{"formula": "interstitial H near the interface of SiO2 on relaxed Si0.5Ge0.5(001)", "case": "0.3 Å deep in Si0.5Ge0.5 from interface 1, bonded to 2 Si in the +1 charge state and to 1 Si in the -1 state", "xc": "r²SCAN", "remark": "one site in one model; the same calculation in HSE06 missed its lab check", "+1/-1 CTL relative to the Si0.5Ge0.5 VBM [eV]": 0.34}